{"compound": "monoclinic indium orthoniobate", "method": "the Bethe-Salpeter equation for an X-ray absorption spectrum (on r²SCAN's bands)", "BSE absorption cross-section at the first O K-edge peak [Mb]": 2.00}
{"compound": "yttrium indate (YInO3)", "space_group": "P63cm", "method": "the Bethe-Salpeter equation for an X-ray absorption spectrum (on r²SCAN's bands)", "remark": "at one of O's 4 sites", "BSE absorption cross-section at the first O K-edge peak [Mb]": 0.68}
{"compound": "Ca4PdO6", "space_group": "R-3c", "method": "the Bethe-Salpeter equation for an X-ray absorption spectrum (on r²SCAN's bands)", "BSE absorption cross-section at the first O K-edge peak [Mb]": 2.11}
{"compound": "Y3ScO6", "space_group": "R-3", "method": "the Bethe-Salpeter equation for an X-ray absorption spectrum (on r²SCAN's bands)", "remark": "at one of O's 2 sites", "BSE absorption cross-section at the first O K-edge peak [Mb]": 2.29}